Calculated properties

r2SCAN+rVV10 run on 4H-NbSe2(0001) slab, terminated by Se over Nb, Se, Se, Nb, Se and Se finished: average surface energy = 0.19 J/m^2, cleavage energy Ecl = 23.9 meV Å⁻², mean tensile surface stress averaged over in-plane directions = 0.1 N/m
r2SCAN+U run on Rb2NaCoF6 (Immm), (001) surface, ending in NaCoF4 over F and, on the other side, ending in F over 2 Rb finished: average surface energy = 0.48 J/m^2, energy of occupied surface states above the valence band maximum = 0.52 eV, mean tensile surface stress averaged over in-plane directions = 0.6 N/m
r2SCAN meta-GGA run on Al3 Mn2(110) slab (P4132, #213), terminated by 2 Al over Al and, on the other side, terminated by Al over 2 Al finished: average surface energy = 1.51 J/m^2, mean tensile surface stress averaged over in-plane directions = 0.9 N/m
r2SCAN meta-GGA run on Ni1 Pd1 Ti4(100) slab (P4/mmm, #123), terminated by Ti2Ni over Ti2Pd and, on the other side, terminated by Ti2Pd over Ti2Ni finished: average surface energy = 2.34 J/m^2, mean tensile surface stress averaged over in-plane directions = 2.4 N/m